At the hybrid DFT (HSE06) level, a Rb₂WS₄(101) slab (Pnma) (2 S termination above Rb, from the bulk band edges) shows an ionization potential (IP) of 6.0 eV.

According to r2SCAN+U, the (110) surface of RbNa7Co2O6 (C2/m) (ending in half a plane of Rb over Na, from the bulk band edges) has an ionization potential (IP) of 2.4 eV.